Simulation summary

amorphous InGaZnO4 with a low mass density of 5.53 g cm⁻³, Ga atom (bonded to 4 O; 3.85 Å from the defect) (the higher in coupling of 2 such) at interstitial H (charge -1; as a hydroxyl; nearest metals Ga at 2.4 Å, Ga at 2.5 Å, Zn at 2.5 Å, Zn at 2.7 Å and In at 2.9 Å) by HSE06 on r2SCAN geometries (remark: such values missed their lab check; a learned potential made the glass; metals trap two of the electrons, and in HSE06 such forms are almost never as stable as charge +1; includes a lasting rearrangement of the glass) -> gallium-71 quadrupolar coupling C_Q 14.7 MHz